Calculated properties

r2SCAN+rVV10 gives an isolated Mo adatom on Au(111) under 1.5% biaxial compressive strain a closest Au separation at the diffusion saddle point (lowest-barrier hop) of 2.68 Å, a zTS − z_top(clean) for the lowest-barrier hop of 2.09 Å, an atoms-in-molecules (AIM) charge at the saddle point of the minimum-barrier hop of 0.69 e and an unsigned Hirshfeld spin moment of the adatom in the transition state for the easiest hop of 4.22 Bohr magnetons.

HSE06 on r2SCAN geometries predicts that a Zn atom (bonded to 4 O; 2.58 Å from the defect) at an O vacancy with two H 2.2 and 4.7 Å away (charge +2; as one H on metal and a hydroxyl; the missing O was bonded to 2 In, 1 Ga and 1 Zn; the metals nearest to the vacant site are Zn at 2.0 Å, Ga at 2.1 Å, In at 2.5 Å, In at 2.9 Å and Ga at 3.2 Å) in non-crystalline In–Ga–Zn oxide with [In]:[Ga]:[Zn] = 1:2:1 (remark: such values missed their lab check; a learned potential made the glass) has a nuclear quadrupole coupling constant C_Q of ⁶⁷Zn of -22.9 MHz.

HISS + one-dimensional multiphonon theory with HSE06 coupling gives the vacancy–Al complex (V_{O}–Al_{Ga}) in monoclinic gallia (on the Ga site with 6 O neighbours at a mean 2.00 Å and the O site with 4 Ga neighbours at a mean 2.01 Å, net spin 0 μB at charge +2 and 1 μB at charge +1, in a metastable form at charge +1) (remark: one charge is never the lowest (negative U); it has rearranged away from the named sites; the pair isn't bound at some charges; from an extrapolated curve; near or past the s-wave limit, so it only shows fast capture; such values missed their lab check badly, and real capture can be far faster) a direct multiphonon electron capture cross-section at 300 K, charge state +2 of 4.3e-12 cm².

HSE06 ΔSCF predicts that a C atom (bonded to 4 Si at 1.79 to 1.86 Å; 2.5 Å from the defect's centre; 1.6 Å into the 4H-SiC from the interface at the Si face (0001) of 4H-SiC) at a C dangling bond (backed by three Si, a C adatom over a second-layer C) with N in place of the C (charge -1; spin moment 1 μB; 0.3 Å into the amorphous SiO2 from the interface at the Si face (0001) of 4H-SiC) in a stack of SiO2 on the polar faces of 4H-SiC (remark: atoms' shifts narrowly missed their lab check; one small model of the interface; the mean of any spin-split line; its carriers may lie in a trap of the stack's own; atoms move off their sites) has a ΔEB(C 1s) relative to the mean EB inside the 4H-SiC without the defect of -1.27 eV.

r2SCAN meta-GGA predicts that an O atom (bonded to 3 Ga; 3.56 Å from the defect) at an O vacancy (charge +2; the missing O was bonded to 1 In and 2 Ga; nearest metals Ga at 2.1 Å, Ga at 2.3 Å, In at 2.4 Å, Ga at 3.1 Å and Ga at 3.2 Å) in indium gallium oxide (amorphous, 1 In per 5 Ga) (remark: such values missed their lab check; a learned potential made the glass; includes a lasting rearrangement of the glass) has a nuclear quadrupole coupling constant C_Q of ¹⁷O of 5.73 MHz and an asymmetry parameter of the nuclear quadrupole interaction of 0.59.

RPBE on rescaled rev-vdW-DF2 geometries predicts that inward hopping of H at the W (100) facet (1.2 H atoms/nm², from its most stable site on the surface to that up to 2.15 Å deep) (remark: the same calculation in rev-vdW-DF2 missed its lab check) has an overall activation energy (no ZPE) of 1.68 eV.

HSE06 on r2SCAN geometries predicts that a Zn atom (bonded to 4 O; 3.40 Å from the defect) at an O vacancy (charge +2; the missing O was bonded to 2 Ga and 1 Zn; nearest metals Zn at 1.8 Å, Ga at 2.0 Å, Ga at 2.4 Å, Ga at 3.0 Å and Zn at 3.2 Å) in amorphous Ga-Zn oxide (Ga:Zn = 1:1) (remark: such values missed their lab check; a learned potential made the glass) has a nuclear quadrupole coupling constant C_Q of ⁶⁷Zn of 23.2 MHz.

r2SCAN+rVV10 predicts that the etch step (*Ge)(*GeH)2Ge(OH) + H2O(g) → (*GeH)2Ge(OH)2 + *GeH (H2O breaking the Ge-Ge back bond) on Ge(110) surface with each topmost Ge atom bonded to one H atom (1.36 nm² cell) (remark: the saddle covers only part of the step) has a zero-point energy term ΔZPE in the reaction barrier from the adsorbed state of -0.13 eV and a change in zero-point energy from the separated reactants to the transition state of -0.06 eV.